Simulation summary

| Crystal | Case | Method | Remark | Result |
|---|---|---|---|---|
| a bilayer of PtSSe (Se-Pt-S from the bottom) on HfS2 midway between AbC AcB and AbC BaC stacking | sites lettered from the bottom, anions in capitals, strained to a common lattice | r²SCAN+rVV10 | not checked against measurements | total energy relative to the AbC AcB stacking 20.93 meV per unit cell; interlayer spacing d (between the facing atomic planes) 3.242 Å; change in electrostatic potential from the bottom vacuum to the top vacuum -740.5 mV |
| SnSSe-over-ZrSe$_2$ heterostructure (Se-Sn-S upward) with a top-layer displacement of 5/6 along the long cell diagonal relative to AbC CbA stacking | sites lettered from the bottom, anions in capitals, strained to a common lattice, AbC AcB is at 1/3 | r²SCAN+rVV10 | not checked against measurements | total energy relative to the AbC AcB stacking 52.28 meV per unit cell; interlayer spacing d (between the facing atomic planes) 3.502 Å; change in electrostatic potential from the bottom vacuum to the top vacuum -246.9 mV |
| bilayer of SnSSe (Se-Sn-S from the bottom) on SnSSe (S-Sn-Se from the bottom) midway between AbC AcB and AbC BaC stacking | sites lettered from the bottom, anions in capitals | HSE06-D3(BJ) on r²SCAN+rVV10 geometries | not checked against measurements; sensitive to the layer spacing, which this method didn't relax | total energy relative to the AbC AcB stacking 26.68 meV per unit cell |
| SnSSe-on-HfSe$_2$ bilayer, AbC CbA stacked, with the SnSSe layer ordered S-Sn-Se upward | sites lettered from the bottom, anions in capitals, strained to a common lattice | optB86b-vdW | not checked against measurements; rough, as the gap is nearly or fully closed; sensitive to the choice of valence shells | total energy relative to the AbC AcB stacking 81.23 meV per unit cell; interlayer spacing d (between the facing atomic planes) 3.630 Å |
| antiparallel MgCl$_2$/SnS$_2$ heterobilayer (MgCl$_2$ on top) in AbC CbA stacking | sites lettered from the bottom, anions in capitals, strained to a common lattice | rev-vdW-DF2 | not checked against measurements | total energy relative to the AbC AcB stacking 53.24 meV per unit cell; interlayer spacing d (between the facing atomic planes) 3.665 Å; change in electrostatic potential from the bottom vacuum to the top vacuum 52.1 mV |